Calculated properties

* Bi2Ba2O5 [Ima2, orthorhombic]: r2SCAN meta-GGA electron effective mass m* 0.82 m₀
* Pb3ZnS3Se [R3m, rhombohedral]: r2SCAN meta-GGA electron effective mass m* 0.27 m₀
* VRbOCl4 [C2, monoclinic]: rev-vdW-DF2 (remark: doubtful) electron effective mass m* 2.73 m₀
* C2CdN2Se2 [P2_1/c, monoclinic]: HSE06+D3(BJ) electron effective mass m* 0.88 m₀